Computed values

## one Al atom on a free-standing graphene membrane with a F-terminated nanopore made by removing one six-membered ring, with 6 rim atoms bearing one F each
rev-vdW-DF2 on r2SCAN+rVV10 geometries results
remark: the same calculation in r2SCAN+rVV10 missed its lab check
energy relative to the free atom (at the transition state for passing through): -0.57 eV
energy relative to an adatom on the pristine sheet (at the transition state for passing through): 0.58 eV

## gas-phase dissociative electron attachment e⁻ + AlEt2Cl → AlEt2 + Cl⁻
r2SCAN-D4//ωB97X-D3(BJ) results
remark: not checked against measurements
thermochemical threshold energy at 0 K: 1.63 eV

## ZnCl2/Co(0001) adsorption system
optB88-vdW//rev-vdW-DF2 results
remark: the same calculation in rev-vdW-DF2 missed its lab check; some starts fell apart, so it may be short-lived
adsorption energy (negative if bound): -1.60 eV
formation energy (against Zn(s), HCl(g) and H2(g)): -2.47 eV

## amorphous InGaZnO4 of low density (5.53 g/cm³), O atom (neighbours In at 2.10 Å (which has 5 O), In at 2.17 Å (5 O), In at 2.26 Å (6 O), In at 2.35 Å (6 O); 2.31 Å from the defect) at an O vacancy (charge +2; the missing O was bonded to 2 In and 2 Ga; nearest metals In at 2.3 Å, Ga at 2.5 Å, In at 2.6 Å, Ga at 3.0 Å and Ga at 3.3 Å)
r2SCAN results
remark: not checked against measurements; a learned potential made the glass; without the cell's charged background, about 0.2 eV higher per unit of positive charge; with the core hole its sign may differ
initial-state O 1s binding-energy shift (relative to its element's mean in the defect-free film): 0.66 eV
initial-state O 1s binding-energy shift (relative to the same atom without the defect): 0.61 eV